Computed values

DFT-r2SCAN gives Ca19In8N7 in Fm-3m a volume of 23.2 Å³/atom.
r2SCAN+rVV10 predicts that the (100) surface plane of monoclinic thallium thorium selenide Tl₂ThSe₃ in P2₁/m has a surface energy of 0.25 J/m2.
DFT-HSE06 gives CsGaS2-mC16 in C2/c a computed least direct gap of 4.44 eV and a computed band gap with spin-orbit coupling of 4.42 eV.
DFT-r2SCAN gives Zn7Be8IrS16 in P1 a volume of 17.1 Å³/atom.